Calculated properties

pristine (-111) facet of m-HfO<sub>2</sub>, W atom (in F5W; bonded to 5 F, and to 2 O of the surface) of reacted WF6 (split into F5W (on Hf and O) and F (on Hf)), surface coverage 0.76 nm⁻² / r2SCAN on r2SCAN+rVV10 geometries (remark: other products may be lower) / initial-state Bader charge of W (no core hole) 3.28 e
interstitial N in the subsurface of Al-terminated RuAl(100), 4 N adatoms per cell (5.6 nm⁻²), the most weakly bound one moved to its preferred subsurface site no deeper than 2.15 Å while the rest remain adsorbed / rev-vdW-DF2 (remark: this method missed its lab check on pure metals; metastable, as a structure with another adatom moved lies lower) / energy difference ΔE with respect to N at the surface adsorption site 1.35 eV
a-InGaZnO<sub>4</sub> (low density, 5.24 g/cc), Zn atom (bonded to 4 O; 3.31 Å from the defect) at interstitial H (charge -1; as a hydroxyl; nearest metals Zn at 2.3 Å, Zn at 2.6 Å, In at 2.9 Å, In at 3.0 Å and In at 3.3 Å) / HSE06 on r2SCAN geometries (remark: such values missed their lab check; a learned potential made the glass; metals trap two of the electrons, and in HSE06 such forms are almost never as stable as charge +1) / ⁶⁷Zn NQCC (C_Q) -10.3 MHz
rutile GeO2 in P42/mnm, vacancy of Ge, charge -1, spin 1/2, about Cs symmetry, nucleus: Ge with 6 O at 1.77 to 1.96 Å, 3.48 Å from the atom with the most spin, mean of 2 alike / HSE06 (remark: the state is in doubt; the isotropic part lacks core polarization) / ⁷³Ge hyperfine principal value A<sub>1</sub> (ordered by increasing magnitude) -0.41 MHz / ⁷³Ge hyperfine principal value A<sub>2</sub> (ordered by magnitude) -0.53 MHz / principal component of A(⁷³Ge) with the largest absolute value -0.81 MHz
rock-salt Ga<sub>0.75</sub>Sc<sub>0.25</sub>N doped with 4.17 at.% Gd (cation basis), unstressed, disorder represented by a single Ga<sub>34</sub>Sc<sub>12</sub>Gd<sub>2</sub>N<sub>48</sub> quasirandom cell / r2SCAN+rVV10 / volume per cation site 20.31 Å3
individual Pd adatom on the (100) face of palladium / PBEsol (remark: the same calculation in r2SCAN+rVV10 missed its lab check on metal adatoms) / atomic adsorption energy with respect to the isolated atom (negative means binding) -3.772 eV
amorphous 2:1:1 indium-gallium-zinc oxide, O atom (bonded to 3 In; 2.95 Å from the defect) at an O vacancy (charge +2; the missing O was bonded to 1 In, 1 Ga and 1 Zn; nearest metals Ga at 2.1 Å, Zn at 2.1 Å, In at 2.3 Å, In at 3.7 Å and In at 3.8 Å) / r2SCAN (remark: not checked against measurements; a learned potential made the glass; without the cell's charged background, about 0.2 eV higher per unit of positive charge; with the core hole its sign may differ) / initial-state contribution to the O 1s binding energy shift from the average over O atoms in the defect-free film -0.31 eV / ΔE<sub>B</sub>(O 1s, initial state) with respect to the same site in the defect-free cell 0.53 eV
reactant complex of the gas-phase oxygen transfer Ir(MeCp) + N2O → IrO(MeCp) + N2, multiplicity = 3 / PW6B95-D3(BJ)//ωB97X-D3(BJ) (remark: not checked against measurements; strong spin-orbit coupling is left out) / H<sub>rel</sub> (298 K, separated reactants as zero) -132.4 kJ/mol
clean (0001) surface of ruthenium, reaction MoCl5 → MoCl4* + Cl* at a full inhibitor layer of butylphosphonic acid (bound by BuPO3H2 → PC4H10O3* + ½ H2; 5.7 per nm²), less one molecule per cell,, lateral cell area: 1.57 nm² / r2SCAN+rVV10 (remark: not checked against measurements; from a constrained structure, not a true saddle; includes a rearrangement of the surface; other bonds change too; the inhibitors move aside, over an unknown barrier; the reference layer relaxed to a lower form; the top may be a constrained point on the way into the layer) / energy of the transition state with respect to the separated reactants -0.17 eV / TS energy on the inhibited surface relative to that on the uninhibited surface, each at its best site 5.65 eV
free-standing (110) slab of polar orthorhombic (Pca21) Hf<sub>0.5</sub>Zr<sub>0.5</sub>O<sub>2</sub> with 8 cation layers, P ∥ c, alternating Hf/Zr planes, 1 NH<sub>3</sub>(ads)/37 Å² on each face / r2SCAN+rVV10 (remark: not checked against measurements; sensitive to the arrangement of H; the k-mesh can miss a band edge) / ionization energy averaged over both surfaces 5.99 eV / E<sub>vac</sub> − E<sub>CBM</sub> averaged over both faces 1.61 eV / theoretical band gap (counting any surface states) 4.38 eV
initially bare α-Al2O3(0001), after replacing 0.7 O per nm² by 2 Br each, 1.37 nm² cell / r2SCAN+rVV10 (remark: from a provisional projection) / bond-averaged Br-Al ICOHP for added Br atoms with Al coordination number 1 -7.23 eV / mean bromine–aluminum bond order (ICOBI) for added bromine bound to 1 Al 0.95
the aqueous cleavage of the Al-Sb bond of Al(OH)2(H2O)-SbH2 (a cluster model of AlSb) by OH⁻, 3 further explicit waters, etchant at 1 mol/L, hydrolysis / r2SCAN-D4/SMD//B3LYP-D4 (remark: this method missed its lab check; includes the metal's uptake of water; the metal may hold too few waters) / Gibbs free energy of association of the separated reactants into the reactant complex at 25 °C -68.0 kJ/mol / Gibbs energy of the first transition state relative to the separated reactants (Al-Sb breaks, 25 °C) -62.3 kJ/mol / Gibbs energy of the intermediate relative to the separated reactants (with the bond broken and no new group other than water on the metal, 25 °C) -79.4 kJ/mol / Gibbs energy ΔG of transition state 2 (transfer of hydrogen) relative to the infinitely separated reactants at 25 °C -78.8 kJ/mol / Gibbs free energy change from the separated reactants to the product complex at 25 °C -134.0 kJ/mol
Si3H8 adsorbed on Si-terminated C54-TiSi2(111) precovered with 8.8 Si per nm², 1.36 nm² cell / rev-vdW-DF2 (remark: this method missed its lab check on clean surfaces) / ΔE<sub>ads</sub> (negative for stable adsorption) -0.51 eV
OH⁻ formation from gaseous Fe(OH)<sub>2</sub> by electron-induced ion-pair dissociation, leaving Fe(OH)⁺ / r2SCAN-D4//ωB97X-D3(BJ) (remark: not checked against measurements) / reaction threshold energy from thermochemistry at 0 K 10.55 eV
dititanium nitride (Ti<sub>2</sub>N) in P4<sub>2</sub>/mnm, no. 136, interstitial H diffusion / PBEsol on rescaled r2SCAN geometries (remark: not checked against measurements) / activation energy for migration along [001] neglecting zero-point energy 0.07 eV / E<sub>m</sub> along [001] (incl. r2SCAN ZPE) 0.01 eV
Ge:As (Fd-3m, [As] = 2.0×10²⁰ cm⁻³, 0.463% of Ge sites), periodic dopants in charge state q = 0, undoped lattice parameters from r2SCAN, w/o SOC, CB edge taken as E<sub>c</sub>(L) / r2SCAN (remark: the same calculation in HSE06 missed its lab check; the band edge that is followed isn't the host's outermost in this method) / theoretical doped-minus-undoped band gap difference using the host-like band edges -0.016 eV
zirconium nitride (ZrN) in Fm-3m, no. 225, self-supporting film (orientation (100), thickness 1.15 nm), d = 5 ML, current parallel to [011], T = 300 K / PBEsol + non-self-consistent spin-orbit coupling on rescaled r2SCAN geometries (remark: not checked against measurements) / ballistic conductance per unit width 15.1 G₀/nm / Sharvin conductance per unit area 1.03 ×10¹⁵ S/m² / bulk-normalized ballistic conductance per area 0.902 / CRTA conductivity divided by the bulk value at identical τ 0.798
F-transfer step from adsorbed SiF<sub>3</sub> to the Rh(111) surface, SiF<sub>3</sub>* → SiF<sub>2</sub>* + F* / rev-vdW-DF2 / F-Si bond length in the transition state (breaking bond) 2.49 Å / ν<sub>imag</sub> of the transition state (magnitude, slab frozen) 177 cm⁻¹ / net Bader charge on the adsorbate in the activated complex -0.05 e / ZPE correction to the forward barrier -0.04 eV
Si<sub>2</sub>N<sub>2</sub>O in non-crystalline form, reaction Si-O + NH3 → Si-NH2 + H-O of one molecule with one Si-O bond, 3-bond average, typical sites / PBE0-D3(BJ) on r2SCAN+rVV10 geometries (remark: barely checked against measurements; a learned potential made the glass; probably about 0.2 eV too low, to judge by coupled cluster on molecules; at some sites the attacked bond doesn't fully break; includes the molecule's move from another atom, where it may react more easily; at some sites a higher saddle may lie on the way) / transition-state energy above the molecule's lowest state beside the bond 3.01 eV
wz-AlN:In,Gd with 16.7% In and 16.7% Gd as percentages of all cation sites, zero stress, single Al<sub>32</sub>In<sub>8</sub>Gd<sub>8</sub>N<sub>48</sub> SQS, monodomain state / HSE06 (remark: not checked against measurements) / piezoelectric tensor element e33 1.51 C/m² / piezoelectric tensor element e31 -0.61 C/m² / piezoelectric tensor element e15 -0.40 C/m² / piezoelectric modulus e<sub>31</sub>,f of a laterally clamped film -1.21 C/m²
a single Nb adatom on one layer of pseudomorphic Nb on W(110) / transition-state theory on r2SCAN+rVV10 (remark: not checked against measurements; the added element's arrangement is assumed) / Γ<sub>hop</sub> per path in the easiest direction at 25 °C 2.7e+07 s⁻¹ / Γ<sub>hop</sub> per path in the easiest direction at 100 °C 2.5e+08 s⁻¹ / Γ<sub>hop</sub> per path in the easiest direction at 250 °C 3.3e+09 s⁻¹ / Γ<sub>hop</sub> per path in the easiest direction at 400 °C 1.4e+10 s⁻¹
fragmentation of an isolated Ca(O<sub>2</sub>CH)<sub>2</sub> molecule into Ca(O<sub>2</sub>CH)⁻ and O<sub>2</sub>CH upon electron attachment / ωB97M-V//ωB97X-D3(BJ) (remark: not checked against measurements) / reaction threshold energy from thermochemistry at 0 K 5.06 eV
CF<sub>2</sub> adsorption on hydroxylated hexagonal La<sub>2</sub>O<sub>3</sub>(0001), OH coverage 10.0 nm⁻², coverage 0.83 per nm², reacted: split into CO (with O from the surface, unbound) and 2 × F (on La), 2 C-F bonds opened / HSE06-D3//r2SCAN+rVV10 (remark: not checked against measurements; one of several forms of this termination; the surface is metastable, as it has a lower form; other products may be lower) / reactive adsorption energy relative to the gas-phase molecule (negative = exothermic) -4.40 eV
H adatom on Cl-terminated Si(111), each top Si atom bearing one Cl, coverage 0.87 per nm², reacted: HCl (with Cl from the surface, unbound) / r2SCAN+rVV10 (remark: not checked against measurements; other products may be lower) / reactive adsorption energy relative to the gas-phase molecule (negative = exothermic) -0.64 eV
copper at the Σ5 (210)[001] symmetric tilt grain boundary in bcc molybdenum, one solute per 0.89 nm² of boundary area / r2SCAN (remark: this method missed its lab check) / ΔE<sub>seg</sub> for the most stable segregation site, bulk Mo substitutional reference (negative = attractive) -1.05 eV
tetragonal (P42/nmc) Hf0.5Zr0.5O2, clamped to the polar phase's (101) plane at +3% biaxial strain, in its own lowest orientation, one quasi-random Hf16Zr16O64 cell / PBEsol (remark: not checked against measurements; the tetragonal cell is distorted, and is tetragonal only on average) / direction-averaged optical permittivity 5.26
Y-substituted rutile TiO<sub>2</sub> (8-f.u. supercell, 2 Y_Ti, 1 oxygen vacancy), lowest-energy configuration found, zero stress, space group Imm2, ideal rutile axes a ≤ b / PBEsol (remark: the same calculation in r2SCAN+rVV10 missed its lab check; undoped rutile TiO2 comes out much too soft) / soft phonon frequency for polarization along a 244 cm⁻¹ / ω<sub>soft</sub> (E ∥ b) 244 cm⁻¹ / soft-mode frequency (E ∥ c) 120 cm⁻¹ / proportion of the ionic dielectric response along a arising from the soft phonon 0.32 / relative weight of the soft mode in the phonon part of the permittivity (E ∥ b) 0.32 / soft-mode fraction of the ionic dielectric constant along c 0.27
AlMeCl2 adsorbed on hydroxylated monoclinic ZrO2(-111), with 4.5 bridging OH per nm², undissociated, 0.75 molecules/nm² / r2SCAN+rVV10 (remark: not checked against measurements; counts from the monomer, though the vapour can be largely dimers; a bond of the surface opens) / binding energy to the surface (negative if bound) -3.34 eV
isolated Ru adatom on Os(0001) / r2SCAN+rVV10 (remark: functionals disagree on its spin) / minimum adatom–Os distance in the ground-state adsorption geometry 2.42 Å / elevation above the unadsorbed surface's outermost atom at the energetically lowest site 1.78 Å / net Bader charge at the lowest-energy adsorption site 0.01 e / abs(μ<sub>spin</sub>) on the adatom (Hirshfeld, lowest site) 1.13 μB / relative energy of the hcp site with respect to the fcc site -0.420 eV
electron-impact cracking of GeFCl gas to GeF⁺ + Cl + 2e⁻ / B2GP-PLYP-D3(BJ)//ωB97X-D3(BJ) (remark: not checked against measurements) / reaction threshold energy from thermochemistry at 0 K 11.66 eV
gas-phase conversion of MoCl<sub>5</sub> to Mo(SiHCl<sub>2</sub>)Cl<sub>4</sub> via silylation by SiH<sub>2</sub>Cl<sub>2</sub> with release of HCl / r2SCAN-D4//ωB97X-D3(BJ) (ωB97X-V for some structures) (remark: not checked against measurements) / Δ‡H at 298 K (doublet PES, referenced to separated reactants) 80.7 kJ/mol
am-Ga<sub>2</sub>O<sub>3</sub>, H atom (neighbours Ga at 1.68 Å (which has 4 O), Ga at 2.00 Å (4 O); nearest O at 2.48 and 2.52 Å) at an O vacancy holding one H (charge 0; as H on metal; the missing O was bonded to 3 Ga; nearest metals Ga at 1.8 Å, Ga at 2.0 Å, Ga at 2.6 Å, Ga at 2.7 Å and Ga at 3.0 Å) / r2SCAN (remark: not checked against measurements; a learned potential made the glass; it may ionize in a larger cell; this form is never the stable one in HSE06) / isotropic hyperfine constant A<sub>iso</sub> of ¹H 12.7 MHz / A<sub>min</sub>(¹H) (hyperfine principal value of smallest magnitude) 11.1 MHz / principal value of A(¹H) with the second-largest magnitude 12.1 MHz / largest-magnitude principal value of the ¹H hyperfine tensor 15.1 MHz